Simulation summary

triclinic Ba2Se3S (P1), p-type conduction / r²SCAN with spin–orbit coupling (remark: The undoped crystal's own electrons and holes change the coefficient by 10 μV/K or more up to 10¹⁹ per cm³ at 900 K, and the second set's often at heavier doping and lower temperature too. Those values, of which some even have their sign reversed, hang on the gap, and on giving electrons and holes the same relaxation time. r2SCAN usually makes a gap too narrow. HSE06 gives these bands a gap of 1.67 eV) / thermopower at 900 K for a doping level of 1e+18 cm⁻³: -18 μV/K / thermopower at 900 K for a doping level of 1e+19 cm⁻³: 503 μV/K / thermopower at 900 K for a doping level of 1e+20 cm⁻³: 324 μV/K / thermopower at 900 K for a doping level of 1e+21 cm⁻³: 145 μV/K
triclinic IrP3O9 (P-1), p-type conduction / HSE06 with spin–orbit coupling (remark: The holes are so heavy that they may hop rather than move in bands, which the calculation assumes) / thermopower at 900 K for a doping level of 1e+18 cm⁻³: 782 μV/K / thermopower at 900 K for a doping level of 1e+19 cm⁻³: 583 μV/K / thermopower at 900 K for a doping level of 1e+20 cm⁻³: 384 μV/K / thermopower at 900 K for a doping level of 1e+21 cm⁻³: 181 μV/K
monoclinic Al2Si2O7 (C2/c), p-type conduction / r²SCAN with spin–orbit coupling / thermopower at 900 K for a doping level of 1e+18 cm⁻³: 826 μV/K / thermopower at 900 K for a doping level of 1e+19 cm⁻³: 628 μV/K / thermopower at 900 K for a doping level of 1e+20 cm⁻³: 429 μV/K / thermopower at 900 K for a doping level of 1e+21 cm⁻³: 233 μV/K
tetragonal ThOSe (P4/nmm), CB electrons / HSE06 with spin–orbit coupling / thermopower at 900 K for a doping level of 1e+18 cm⁻³: -535 μV/K / thermopower at 900 K for a doping level of 1e+19 cm⁻³: -338 μV/K / thermopower at 900 K for a doping level of 1e+20 cm⁻³: -156 μV/K
tetragonal CdIn2GeN4 (I-42m), CB electrons / r²SCAN with spin–orbit coupling (remark: The undoped crystal's own electrons and holes change the coefficient by 10 μV/K or more up to 10¹⁸ per cm³ at 600 K and up to 10¹⁸ at 900 K, and the second set's often at heavier doping and lower temperature too. Those values hang on the gap, and on giving electrons and holes the same relaxation time. r2SCAN usually makes a gap too narrow. HSE06 gives these bands a gap of 1.16 eV) / thermopower at 900 K for a doping level of 1e+18 cm⁻³: -185 μV/K / thermopower at 900 K for a doping level of 1e+19 cm⁻³: -146 μV/K
PtSnS4 (C2/m), electrons / r²SCAN with spin–orbit coupling / thermopower at 900 K for a doping level of 1e+18 cm⁻³: -771 μV/K / thermopower at 900 K for a doping level of 1e+19 cm⁻³: -578 μV/K / thermopower at 900 K for a doping level of 1e+20 cm⁻³: -380 μV/K / thermopower at 900 K for a doping level of 1e+21 cm⁻³: -188 μV/K
rhombohedral Zn(NO3)2 (R-3), CB electrons / r²SCAN with spin–orbit coupling (remark: The electrons are so heavy that they may hop rather than move in bands, which the calculation assumes) / thermopower at 900 K for a doping level of 1e+18 cm⁻³: -885 μV/K / thermopower at 900 K for a doping level of 1e+19 cm⁻³: -687 μV/K / thermopower at 900 K for a doping level of 1e+20 cm⁻³: -489 μV/K / thermopower at 900 K for a doping level of 1e+21 cm⁻³: -292 μV/K
triclinic Ge3(PO4)F3 (P1), p-type conduction / HSE06 with spin–orbit coupling / thermopower at 900 K for a doping level of 1e+18 cm⁻³: 773 μV/K / thermopower at 900 K for a doping level of 1e+19 cm⁻³: 575 μV/K / thermopower at 900 K for a doping level of 1e+20 cm⁻³: 378 μV/K / thermopower at 900 K for a doping level of 1e+21 cm⁻³: 187 μV/K
tetragonal Ba2SrMoO6 (I4/m), p-type conduction / r²SCAN with spin–orbit coupling (remark: The holes are so heavy that they may hop rather than move in bands, which the calculation assumes) / thermopower at 900 K for a doping level of 1e+18 cm⁻³: 882 μV/K / thermopower at 900 K for a doping level of 1e+19 cm⁻³: 684 μV/K / thermopower at 900 K for a doping level of 1e+20 cm⁻³: 486 μV/K / thermopower at 900 K for a doping level of 1e+21 cm⁻³: 288 μV/K
triclinic Ba2V2O7 (P-1), CB electrons / r²SCAN with spin–orbit coupling (remark: The electrons are so heavy that they may hop rather than move in bands, which the calculation assumes) / thermopower at 900 K for a doping level of 1e+18 cm⁻³: -832 μV/K / thermopower at 900 K for a doping level of 1e+19 cm⁻³: -633 μV/K / thermopower at 900 K for a doping level of 1e+20 cm⁻³: -435 μV/K / thermopower at 900 K for a doping level of 1e+21 cm⁻³: -236 μV/K
rhombohedral CdAlSbSe (R3m), CB electrons / HSE06 with spin–orbit coupling / thermopower at 900 K for a doping level of 1e+18 cm⁻³: -389 μV/K / thermopower at 900 K for a doping level of 1e+19 cm⁻³: -203 μV/K / thermopower at 900 K for a doping level of 1e+20 cm⁻³: -72 μV/K
C16H14K2N6O5 (C2), electrons / r²SCAN with spin–orbit coupling (remark: The electrons are so heavy that they may hop rather than move in bands, which the calculation assumes) / thermopower at 900 K for a doping level of 1e+18 cm⁻³: -705 μV/K / thermopower at 900 K for a doping level of 1e+19 cm⁻³: -506 μV/K / thermopower at 900 K for a doping level of 1e+20 cm⁻³: -308 μV/K / thermopower at 900 K for a doping level of 1e+21 cm⁻³: -106 μV/K
triclinic Sb2S3 (P-1), CB electrons / r²SCAN with spin–orbit coupling / thermopower at 900 K for a doping level of 1e+18 cm⁻³: -642 μV/K / thermopower at 900 K for a doping level of 1e+19 cm⁻³: -445 μV/K / thermopower at 900 K for a doping level of 1e+20 cm⁻³: -254 μV/K / thermopower at 900 K for a doping level of 1e+21 cm⁻³: -97 μV/K
pyrite-type MgTe2 (Pa-3), p-type conduction / HSE06 with spin–orbit coupling / thermopower at 900 K for a doping level of 1e+18 cm⁻³: 711 μV/K / thermopower at 900 K for a doping level of 1e+19 cm⁻³: 513 μV/K / thermopower at 900 K for a doping level of 1e+20 cm⁻³: 315 μV/K / thermopower at 900 K for a doping level of 1e+21 cm⁻³: 123 μV/K
rhombohedral AuAlS2 (R-3m), CB electrons / r²SCAN with spin–orbit coupling / thermopower at 900 K for a doping level of 1e+18 cm⁻³: -598 μV/K / thermopower at 900 K for a doping level of 1e+19 cm⁻³: -401 μV/K / thermopower at 900 K for a doping level of 1e+20 cm⁻³: -210 μV/K / thermopower at 900 K for a doping level of 1e+21 cm⁻³: -73 μV/K
triclinic C6H6KNaO7 (P-1), CB electrons / r²SCAN with spin–orbit coupling (remark: The electrons are so heavy that they may hop rather than move in bands, which the calculation assumes) / thermopower at 900 K for a doping level of 1e+18 cm⁻³: -795 μV/K / thermopower at 900 K for a doping level of 1e+19 cm⁻³: -596 μV/K / thermopower at 900 K for a doping level of 1e+20 cm⁻³: -398 μV/K / thermopower at 900 K for a doping level of 1e+21 cm⁻³: -201 μV/K
tetragonal Cu6TaNbS8 (P-4m2), p-type conduction / HSE06 with spin–orbit coupling / thermopower at 900 K for a doping level of 1e+18 cm⁻³: 741 μV/K / thermopower at 900 K for a doping level of 1e+19 cm⁻³: 543 μV/K / thermopower at 900 K for a doping level of 1e+20 cm⁻³: 346 μV/K / thermopower at 900 K for a doping level of 1e+21 cm⁻³: 158 μV/K
BaYCuTeSe2 (Cmcm), holes / r²SCAN with spin–orbit coupling (remark: The undoped crystal's own electrons and holes change the coefficient by 10 μV/K or more up to 10¹⁸ per cm³ at 900 K, and the second set's often at heavier doping and lower temperature too. Those values hang on the gap, and on giving electrons and holes the same relaxation time. r2SCAN usually makes a gap too narrow. HSE06 gives these bands a gap of 1.32 eV) / thermopower at 900 K for a doping level of 1e+18 cm⁻³: 510 μV/K / thermopower at 900 K for a doping level of 1e+19 cm⁻³: 416 μV/K / thermopower at 900 K for a doping level of 1e+20 cm⁻³: 230 μV/K / thermopower at 900 K for a doping level of 1e+21 cm⁻³: 85 μV/K
tetragonal AgAlGeSe4 (I-4), CB electrons / r²SCAN with spin–orbit coupling / thermopower at 900 K for a doping level of 1e+18 cm⁻³: -641 μV/K / thermopower at 900 K for a doping level of 1e+19 cm⁻³: -444 μV/K / thermopower at 900 K for a doping level of 1e+20 cm⁻³: -258 μV/K / thermopower at 900 K for a doping level of 1e+21 cm⁻³: -116 μV/K
orthorhombic SrPdPt2O6 (Cmmm), CB electrons / r²SCAN with spin–orbit coupling (remark: The undoped crystal's own electrons and holes change the coefficient by 10 μV/K or more up to 10¹⁸ per cm³ at 300 K, up to 10²⁰ at 600 K and up to 10²⁰ at 900 K, and the second set's often at heavier doping and lower temperature too. Those values, of which some even have their sign reversed, hang on the gap, and on giving electrons and holes the same relaxation time. r2SCAN usually makes a gap too narrow. HSE06 gives these bands a gap of 1.67 eV) / thermopower at 900 K for a doping level of 1e+18 cm⁻³: 12 μV/K / thermopower at 900 K for a doping level of 1e+19 cm⁻³: -11 μV/K / thermopower at 900 K for a doping level of 1e+20 cm⁻³: -176 μV/K / thermopower at 900 K for a doping level of 1e+21 cm⁻³: -165 μV/K
Ca2HfZrO6 (P21/c), holes / r²SCAN with spin–orbit coupling / thermopower at 900 K for a doping level of 1e+18 cm⁻³: 872 μV/K / thermopower at 900 K for a doping level of 1e+19 cm⁻³: 674 μV/K / thermopower at 900 K for a doping level of 1e+20 cm⁻³: 476 μV/K / thermopower at 900 K for a doping level of 1e+21 cm⁻³: 286 μV/K
orthorhombic BaLaAuS3 (Cmcm), CB electrons / r²SCAN with spin–orbit coupling / thermopower at 900 K for a doping level of 1e+18 cm⁻³: -686 μV/K / thermopower at 900 K for a doping level of 1e+19 cm⁻³: -488 μV/K / thermopower at 900 K for a doping level of 1e+20 cm⁻³: -293 μV/K / thermopower at 900 K for a doping level of 1e+21 cm⁻³: -119 μV/K
hexagonal SrCuSb (P6_3/mmc), p-type conduction / HSE06 with spin–orbit coupling / thermopower at 900 K for a doping level of 1e+18 cm⁻³: 63 μV/K / thermopower at 900 K for a doping level of 1e+19 cm⁻³: 99 μV/K / thermopower at 900 K for a doping level of 1e+20 cm⁻³: 109 μV/K
monoclinic BaS2 (C2/c), p-type conduction / HSE06 with spin–orbit coupling / thermopower at 900 K for a doping level of 1e+18 cm⁻³: 802 μV/K / thermopower at 900 K for a doping level of 1e+19 cm⁻³: 604 μV/K / thermopower at 900 K for a doping level of 1e+20 cm⁻³: 406 μV/K / thermopower at 900 K for a doping level of 1e+21 cm⁻³: 212 μV/K